First-principles data

pseudomorphic Hf overlayer on Ta(100) by r²SCAN+rVV10 (remark: this method missed its lab check on wetting) -> energy cost per film atom of growing monolayer 1 from strain-free bulk metal (negative when wetting is favoured) -0.66 eV, energy cost per atom of growing monolayer 2 from strain-free bulk metal 0.32 eV, energy cost per atom of growing monolayer 3 from strain-free bulk metal 0.08 eV, Δγ = (EML/sub − E_sub − N E_bulk)/A -0.98 J m-2, −E_ads per atom for the first monolayer, relative to free atoms (positive = bound) 7.35 eV, subsurface burial energy of the first monolayer, per atom (negative if burial is favored) 1.23 eV
pseudomorphic Cu on Mo(100) by r²SCAN+rVV10 (remark: this method missed its lab check on wetting; the slab's magnetism may be an artefact) -> energy cost per film atom of growing monolayer 1 from strain-free bulk metal (negative when wetting is favoured) -0.26 eV, energy cost per atom of growing monolayer 2 from strain-free bulk metal -0.16 eV, energy cost per atom of growing monolayer 3 from strain-free bulk metal 0.22 eV, Δγ = (EML/sub − E_sub − N E_bulk)/A -0.42 J m-2, −E_ads per atom for the first monolayer, relative to free atoms (positive = bound) 4.39 eV, subsurface burial energy of the first monolayer, per atom (negative if burial is favored) 1.21 eV
pseudomorphic V overlayer on Rh(100) by DFT (PBEsol) (remark: the same calculation in r2SCAN+rVV10 missed its lab check on wetting) -> energy cost per film atom of growing monolayer 1 from strain-free bulk metal (negative when wetting is favoured) -0.12 eV, Δγ = (EML/sub − E_sub − N E_bulk)/A -0.27 J m-2, subsurface burial energy of the first monolayer, per atom (negative if burial is favored) -1.12 eV
pseudomorphic Mg/TiN(111) with 1.0 ML of O substituting for the next N layer by DFT (PBEsol) (remark: the same calculation in r2SCAN+rVV10 missed its lab check on wetting; an idealized termination) -> energy cost per film atom of growing monolayer 1 from strain-free bulk metal (negative when wetting is favoured) -0.19 eV, energy cost per atom of growing monolayer 2 from strain-free bulk metal -0.07 eV, energy cost per atom of growing monolayer 3 from strain-free bulk metal 0.04 eV, Δγ = (EML/sub − E_sub − N E_bulk)/A -0.39 J m-2, −E_ads per atom for the first monolayer, relative to free atoms (positive = bound) 1.90 eV